With GGA-PBE, we obtain for cubic Ni2CoSn (space group F-43m, No. 216) (remark: not the ground state) a formation energy of -0.02 eV per atom.

Calculations on hexagonal Zr6BiSb (space group P-6m2, No. 187) with SevenNet-l3i5 (machine-learned potential) yield a formation energy of -0.30 eV per atom.

Calculations on orthorhombic GeC (space group Imm2, No. 44) with PET-OMAD-S (machine-learned potential) (remark: doubtful: it includes the strain energy of another functional's geometry) yield a formation energy of 0.87 eV per atom.

Calculations on tetragonal Sr2GaVN4 (space group P4mm, No. 99) with GGA-PBE (remark: doubtful: it includes the strain energy of another functional's geometry) yield a formation energy of -0.68 eV per atom.

Calculations on cubic PdAg2Sn (space group Fm-3m, No. 225) with GGA-PBE yield a formation energy of -0.08 eV per atom.

Calculations on rhombohedral In2Al2NSb3 (space group R3m, No. 160) with PET-OMAD-S (machine-learned potential) yield a formation energy of 0.09 eV per atom.

With GGA-PBEsol, we obtain for hexagonal In2GaAlSe6 (space group P-6m2, No. 187) a formation energy of -0.46 eV per atom.

With DFT-LDA, we obtain for hexagonal VNbTe4 (space group P-6m2, No. 187) (remark: doubtful: it includes the strain energy of another functional's geometry) a formation energy of -0.37 eV per atom.